Calculated properties

DFT-r2SCAN run on interstitial H in a stack of orthorhombic Hf0.5Zr0.5O2 between TiN(111) electrodes with 5.6 more O per nm², 2.2 Å from the electrode's outer plane at interface 2, 6.3×10¹³ per cm² (remark: one site in one model; not checked against measurements) finished: formation energy with E_F at the electrode Fermi level, relative to H2 molecules = 0.42 eV
DFT-HSE06 run on F-decorated O vacancy near the interface of amorphous Al2O3 on amorphous InGaZnO4, 1.2 Å into the amorphous Al2O3 from interface 1 (remark: one site in one model; shallow levels aren't counted; includes a wider rearrangement of the stack) finished: equilibrium charge state over the entire bandgap of amorphous InGaZnO4 = 1 e
ωB97M-V/SMD//B3LYP-D4 run on wet-chemical scission of the titanium silicate model compound Si(OH)3–OTi(OH)3 at its Si–O linkage by F⁻ in aqueous medium, 3 further explicit waters, etchant at 1 mol/L, associative path (remark: this method missed its lab check; the metal has fewer neighbors than in many solids, so may react far more easily than its film; the metal may hold too few waters; forms with a further bridge, which can be much lower, were left out) finished: ΔG‡(25 °C, largest rise from reactants or any earlier minimum) = 41.0 kJ/mol, base-10 logarithm of the per-bond Eyring rate in s⁻¹ at 25 °C and an etchant concentration of 1 mol L⁻¹ = 5.6
rev-vdW-DF2//r2SCAN+rVV10 run on initially bare Mo(110), after adsorbing 4.8 H per nm², removal of one surface atom as Mo(g), 0.84 nm² cell (remark: not checked against measurements; an upper bound) finished: minimum removal energy over the sites sampled, any ligands coming from the surface = 8.10 eV
RPBE + transition-state theory with r2SCAN vibrations run on Al3Nb [I4/mmm], 0.2 at.% excess Al, D022 structure (remark: the same calculation in r2SCAN missed its lab check on diffusion in compounds; leaves out a mechanism that could be faster; a lower path may exist) finished: activation energy for net-transport (non-tracer) diffusion of Nb in the basal plane at 300 °C = 4.18 eV, log10[D_Nb (cm² s⁻¹)] for net mass transport, not tracer diffusion, at 100 °C, ⊥ c = -58.2, log10[D_Nb (cm² s⁻¹)] for net mass transport, not tracer diffusion, at 300 °C, ⊥ c = -38.6, log10[D_Nb (cm² s⁻¹)] for net mass transport, not tracer diffusion, at 400 °C, ⊥ c = -33.1
LAK on r2SCAN geometries run on a-In-Ga-O (cation ratio In:Ga = 1:1), O atom (bonded to 3 Ga at 1.88 to 2.08 Å), defect-free, quenched sample 1 (remark: such values missed their lab check; a learned potential made the glass) finished: ¹⁷O quadrupolar coupling constant C_Q = 5.96 MHz
PBE0-D3(BJ)//ωB97X-D3(BJ) run on product complex of the gas-phase reaction Al(CH3CH(CH3)O)(CH3)2 + Si(OOH)(OSiH3)3 → Al(OOSi(OSiH3)3)(CH3)2 + CH3CH(CH3)OH, singlet; second reactant: a molecular model of a hydroperoxide; surface modeled: silica (remark: not checked against measurements) finished: ΔH_298 with respect to the isolated reactants = -126.8 kJ/mol
r2SCAN+rVV10 run on Cu2O(100) with 5.6 bridging OH per nm² (a model of copper's native oxide), reaction Hf(NMe2)4 → Hf(NMe2)3* + NMe2* (Hf(NMe2)4 = tetrakis(dimethylamido)hafnium) at a full inhibitor layer of acetylacetone (enol) (bound by Hacac + OH* → C5H7O2* + H2O; 2.8 per nm²), 1.43 nm² cell (remark: not checked against measurements; a higher saddle may lie on the way; an unconfirmed saddle) finished: ΔE‡ relative to the separated reactants = 2.20 eV, E_a from the adsorbed state = 2.82 eV
DFT-r2SCAN run on amorphous InGaZnO4, In atom (bonded to 5 O; to 6 O without the defect; 2.45 Å from the defect) at an O vacancy (charge 0; the missing O was bonded to 3 In and 1 Ga; nearest metals In at 1.9 Å, In at 2.0 Å, In at 2.5 Å, Ga at 2.5 Å and Ga at 2.9 Å) (remark: such values missed their lab check, which had only other elements; a learned potential made the glass) finished: ¹¹⁵In nuclear quadrupole coupling constant (C_Q) = -141 MHz, η (EFG) = 0.53
optB88-vdW//rev-vdW-DF2 run on CH3NH_ads → CH3N_ads + H_ads on silicon-terminated Mo3Si(110) (remark: not checked against measurements) finished: ΔE_rxn (species adsorbed separately) = 0.34 eV
DFT-HSE06 run on hexagonal La2O3 [P-3m1], Cu on La's site, in its lowest form at each charge (remark: the supercell may bias an open shell's anisotropy; it may have changed its form; not checked against measurements) finished: strain-induced shift in formation energy under -2% in-plane biaxial strain on (001), q = -1, E_F = E_VBM = -116 meV
DFT-HSE06 run on 4H-carborundum, C-site vacancy (VC), on the quasi-cubic site of C, net spin 1 μB at charge -1 and 0 μB at charge -2 (remark: one charge is never the lowest (negative U); this level is far from its measurements; such values missed their lab check) finished: structural relaxation energy of the q = -1 state from the atomic positions of the q = -2 state = 0.59 eV, Huang–Rhys factor in charge state -1, starting from the geometry of charge state -2 = 21, ħω_eff, charge state q = -1, along the -1/-2 configuration coordinate = 25 meV, structural relaxation energy of the q = -2 state from the atomic positions of the q = -1 state = 0.74 eV, Huang–Rhys factor in charge state -2, starting from the geometry of charge state -1 = 18, ħω_eff, charge state q = -2, along the -1/-2 configuration coordinate = 37 meV
DFT-HSE06 run on polar orthorhombic (Pca21) Hf0.5Zr0.5O2 with La on 6.25% of the cation sites and P on 6.25% of the cation sites, stress-free, one quasi-random Hf14Zr14La2P2O64 cell, single domain, axis 1 the long one and 3 along the polarization as counted from fluorite (remark: not checked against measurements; the polar phase is strongly distorted; a more distorted form of the stress-free polar phase is lower) finished: C11 = 207 GPa, C22 = 304 GPa, C33 = 339 GPa, C23 = 125 GPa, C13 = 63 GPa, C12 = 123 GPa
r2SCAN+rVV10 run on dangling bond on a silicon atom with two Si and one O nearest neighbors, in the vicinity of the HfO2/Si(001) interface, 0.4 Å into the Si from interface 1, the upper (001) face of Si against HfO2, total charge 0, reaction: Si• + H2O → Si-OH + H (remark: one path at one site in one model; the released atom ends up bonded, not free; not checked against measurements) finished: forward energy barrier = 1.30 eV, backward barrier = 1.62 eV, energy of reaction (final minus initial state) = -0.32 eV
HSE06 + Boltzmann transport with a constant mean free path run on monoclinic CrP2 (chromium diphosphide) [C2/m, no. 12], r2SCAN structure, axes b < c < a (remark: not checked against measurements) finished: three-axis average of the transverse orbital MR at a field-mean free path product of 100 T nm = 0.47 %, three-axis average of the transverse orbital MR at a field-mean free path product of 1000 T nm = 32 %, orbital magnetoresistance with field parallel to current (average of three axes, B times mean free path = 100 T nm) = 0.17 %, orbital magnetoresistance with field parallel to current (average of three axes, B times mean free path = 1000 T nm) = 6.2 %
DFT-r2SCAN run on Al/Zr-terminated D023 Al3Zr(001) with a flat, clean surface, cut with its top layer 2.16 Å above the next (Al) layer, primitive surface cell finished: Δd_12/d_12 = -3.1 %
LAK on r2SCAN geometries run on amorphous phase of In-Ga-Zn-O with 2:1:2 cation stoichiometry, O atom (bonded to 1 In, 1 Ga and 1 Zn; 3.60 Å from the defect) at an O vacancy holding one H (charge -1; as H on metal; the missing O was bonded to 1 In, 1 Ga and 2 Zn; nearest metals Ga at 1.5 Å, In at 1.9 Å, Zn at 2.2 Å, In at 3.0 Å and In at 3.6 Å) (remark: such values missed their lab check; a learned potential made the glass; metals trap two of the electrons, and in HSE06 such forms are almost never as stable as charge +1) finished: ¹⁷O quadrupolar coupling constant C_Q = 4.45 MHz
HSE06 at r2SCAN's lattice run on alpha-quartz silicon(IV) oxide, F–F defect pair (F_i–F_O), charge 0, C1 symmetry, local vibrational mode: the highest of 2, mainly a stretch of Si-F, in a phonon gap (remark: its lab check passed, but had no case like this) finished: mode frequency (harmonic) = 951 cm⁻¹
DFT (LDA) run on La- and H-doped o-ZrO2 (Pca2₁), La on 6.25% of cation sites and H on 3.12% of anion sites, stress-free, one quasi-random Zr30La2O62H2 cell, single domain, axis 1 the long one and 3 along the polarization as counted from fluorite (remark: not checked against measurements) finished: C11 = 370 GPa, C22 = 368 GPa, C33 = 352 GPa, C23 = 130 GPa, C13 = 122 GPa, C12 = 156 GPa
r2SCAN ΔSCF on r2SCAN+rVV10 geometries run on HfO2(-111) (monoclinic, clean surface), surface Hf atom (bonded to 5 O, and to 2 F of the adsorbate; 0.8 Å below the adsorbate-free surface's top heavy atom) beside reacted WF6 (split into F5W (on Hf and O) and F (on Hf)), coverage 0.76 per nm² (remark: its lab check passed, but had no case like this; its calibration, in a metal, may not carry over; other products may be lower; less sure for a transition metal in a compound) finished: hafnium 4f7/2 ionisation energy referred to the adsorbate-free surface's vacuum level after calibration against a single measured line = 22.16 eV
PBE0-D3(BJ) on r2SCAN+rVV10 geometries run on fluorosilicate glass (SiOF) with 7% F (modelled as Si36F8O68), reaction Si-F + NH3 → Si-NH2 + HF of one molecule with one Si-F bond, at one 1.58 Å bond picked for a low product, with the attacked Si bonded to 1 F and 3 O, and the leaving F to 1 Si (remark: barely checked against measurements; the glass is a bond-switching model; probably about 0.2 eV too low, to judge by coupled cluster on molecules) finished: ΔE‡ (relative to the separated gas molecule and glass) = 0.70 eV, reaction barrier measured from the molecule's most stable state beside the bond = 1.01 eV
r2SCAN (VASP) run on cubic Ge (germanium) [Fd-3m, no. 227], Pb substituting for Ge at the (111) coherent twin boundary, charge 0 (remark: not checked against measurements) finished: segregation energy at the site closest to the fault plane (negative = bound) = -0.048 eV
LAK on r2SCAN geometries run on amorphous phase of In-Ga-Zn-O with 10:1:1 cation stoichiometry, O atom (bonded to 3 In and 1 Zn; 3.31 Å from the defect) at an O vacancy (charge +2; the missing O was bonded to 4 In; nearest metals In at 2.1 Å, In at 2.4 Å, In at 2.6 Å, In at 2.6 Å and Zn at 3.4 Å) (remark: such values missed their lab check; a learned potential made the glass) finished: ¹⁷O quadrupolar coupling constant C_Q = 2.00 MHz
DFT (LDA) run on wz-ZnO with a cation-site Be concentration of 8.33%, (0001) film at -2% biaxial strain, one quasi-random Zn44Be4O48 cell (remark: not checked against measurements) finished: kt² = 4.4 %
DFT-r2SCAN run on monoclinic zirconium(IV) oxide, Si–N defect pair (SiZr–NO), charge +3, at a 3-fold site of O, C1 symmetry, atom: the defect's Si, with 4 O and 1 N as neighbours finished: largest principal self-force constant with all other atoms frozen = 37.1 eV/Å², on-site force constant along the intermediate principal axis (all other atoms fixed) = 30.2 eV/Å², lowest eigenvalue of the single-atom Hessian (all other atoms frozen) = 22.9 eV/Å²
DFT-PBEsol run on Σ3 (111)[1-10] symmetric tilt CSL boundary in CsCl-type RhAl with Al substituted by Cu, one solute atom per 0.61 nm² (remark: not checked against measurements) finished: segregation energy at the most stable site, relative to a substitutional site in bulk RhAl (negative = favorable segregation) = -0.25 eV
DFT-r2SCAN run on H_i in a-In-Ga-Zn-O (In:Ga:Zn = 5:1:3), 168-atom sample no. 3 (remark: a learned potential made the glass; the activation energy is too high, to judge by measurements) finished: minimax barrier for long-range diffusion starting at the lowest-energy site, charge state +1 = 1.34 eV
DFT-r2SCAN run on Si dangling bond (back-bonded to two Ge and one O) near the HfO2/SiO2/Si0.75Ge0.25(001) interface with Si0.75Ge0.25 strained to Si, 0.4 Å into the Si0.75Ge0.25 from interface 4, the lower (001) face of Si0.75Ge0.25 against SiO2, total charge 0, reaction: Si-H + HF → Si-F + H2 (remark: one path at one site in one model; the products have a lower arrangement; only H's modes are counted; not checked against measurements) finished: change in forward barrier height due to zero-point energy, for hydrogen = -0.130 eV, zero-point correction to the forward migration or reaction barrier for ²H = -0.092 eV, ZPVE correction to the reverse reaction barrier with H = 0.011 eV, ΔE_ZPE,rev (D) = 0.008 eV, zero-point energy of the products minus that of the reactants, with hydrogen = -0.141 eV, ΔZPE of reaction for D = -0.099 eV
rev-vdW-DF2 run on bond-breaking step that turns adsorbed ScI3 into adsorbed ScI2 plus iodine adatom on Al/Sc-terminated Al3Sc(111) (remark: this method puts whole depositions too far uphill) finished: ΔE_rxn (species adsorbed separately) = 0.64 eV
transition-state theory on r2SCAN+rVV10 run on amorphous Ta2O5 film surface with an areal OH density of 4.7/nm², reaction MoOCl4 → MoOCl3* + Cl* (with one of the surface's O pulled off it and onto the Mo), 1.27 nm² cell, gas at 10 Pa (remark: this method missed its lab check on sticking probabilities; a lower path may exist; includes a surface proton's move; one patch of a glass that a learned potential made; the slab has a lower form; with estimated vibrations) finished: log10 of the prefactor of the reaction from the adsorbed state in s⁻¹ at 250 °C = 12.2, base-10 logarithm of the unimolecular rate constant from the adsorbed state in s⁻¹ at 250 °C = 8.5
HSE06-D3(BJ)//r2SCAN+rVV10 run on Si(111):H (1 H per top Si), etch step (*Si)3Si• + F2(g) → (*Si)3SiF + F(g) (the dangling bond taking F from F2), 1.15 nm² cell (remark: not checked against measurements; other bonds change too) finished: net energy change from isolated reactants to isolated products = -4.15 eV, ΔE (separated reactants → adsorbed products) = -7.22 eV, desorption energy of the gas-phase product = 3.06 eV
r2SCAN+rVV10 run on polar orthorhombic Hf0.5Zr0.5O2 (space group 29) with a cation-site Ti fraction of 12.5%, stress-free, one quasi-random Hf14Zr14Ti4O64 cell, single domain, axis 1 the long one and 3 along the polarization as counted from fluorite (remark: not checked against measurements; functionals disagree widely) finished: clamped-film piezoelectric coefficient d33,f along c = -6.18 pm/V